Q: What does r²SCAN on a learned potential's paths give for barium vacancy migration in hexagonal Ba4Nb2O9 in P63/m (ion charge: 2, path: the easiest that leads in all three directions)?
A: The activation energy for migration in all three dimensions is 1.08 eV.